Calculated properties

At the PBEsol on HSE06 geometries level, the point defect Os_C in carbon [No. 227] (charge +1, spin 1/2, about D2d symmetry, nucleus: C with 4 C at 1.53 to 1.55 Å, 3.93 Å from the atom with the most spin, mean of 4 alike) (remark: not a gapped ground state in this method) shows an isotropic ¹³C hyperfine coupling a of 3.39 MHz, an axial ¹³C hyperfine coupling b (A∥ = a + 2b) of 0.82 MHz and a net spin on the atom (in its Voronoi cell) of 0.007 electrons. According to r2SCAN on HSE06 geometries, the Al_Si-C_Si complex in beta-silicon carbide (3C polytype, charge 0, spin 1/2, about Cs symmetry, nucleus: C with 1 C at 1.69 Å and 3 Si at 1.92 to 1.93 Å, 2.6 Å from the atom with the most spin) (remark: in a test radical the isotropic part was over 25% off the all-electron value) has an isotropic ¹³C hyperfine coupling a of 27.5 MHz and an axial ¹³C hyperfine coupling b (A∥ = a + 2b) of 6.13 MHz.